Simulation summary

Calculations on the Pt_Si-Cᵢ complex in c-Si (charge -1, spin 1/2, about Cs symmetry, nucleus: Si with 1 C at 1.87 Å, 3 Si at 2.30 to 2.51 Å and 1 Pt at 2.40 Å, 1.87 Å from the atom with the most spin, mean of 2 alike) with DFT-HSE06 yield a spin density integrated over the atom's Voronoi cell of 0.009 electrons, a net s-electron spin within the atom's projector augmented-wave sphere of -0.003 electrons, a site-projected net spin of p character (PAW sphere) of -0.011 electrons and a Nd↑ − Nd↓ in the atom's PAW sphere of 0.011 electrons.